{"formula": "amorphous SiO2 on amorphous InGaZnO4", "case": "O atom (bonded to 2 Ga at 1.94 to 2.12 Å, 1 Zn at 2.05 Å and 1 In at 2.18 Å; 6.6 Å into the amorphous InGaZnO4 from the interface) in a stack", "xc": "r²SCAN ΔSCF on HSE06 geometries", "remark": "atoms' shifts narrowly missed their lab check; one small model of the interface", "ΔE_B(O 1s) referenced to the average line position inside the a-InGaZnO4 layer [eV]": 0.29}
{"formula": "amorphous oxide of Ga and Zn in the atomic ratio 5:1", "case": "O atom (neighbours Ga at 1.77 Å (which has 4 O), Ga at 1.79 Å (5 O)), defect-free quenched configuration #1", "xc": "r²SCAN ΔSCF", "remark": "not checked against measurements; a learned potential made the glass", "ΔBE(O 1s) relative to the O mean in the defect-free film [eV]": -0.99}
{"formula": "HfO2/InP(001) stack (In-terminated substrate)", "case": "O atom (bonded to 3 Hf at 2.10 to 2.12 Å; 5.2 Å into the amorphous HfO2 from the interface) in a stack", "xc": "r²SCAN ΔSCF on HSE06 geometries", "remark": "atoms' shifts narrowly missed their lab check; one small model of the interface", "ΔE_B(O 1s) referenced to the average line position inside the a-HfO2 layer [eV]": 0.46}
{"formula": "IGZO", "sg": "#10", "case": "Si_Ga–v_Zn center, Ga and Zn ordered in rows, charge -1, atom: O with 2 Ga at 1.83 to 1.96 Å and 1 Zn at 1.91 Å, 2.1 Å from the defect", "xc": "r²SCAN ΔSCF", "remark": "such values missed their lab check", "O 1s core-level shift relative to the same site in the perfect crystal [eV]": -1.09, "O 1s XPS chemical shift vs. the mean of all oxygen sites in the defect-free crystal [eV]": -1.01, "initial-state O 1s binding-energy shift with respect to the corresponding site in the pristine crystal [eV]": -1.20, "final-state relaxation contribution to the O 1s BE shift from the perfect-lattice value at the same site [eV]": 0.11}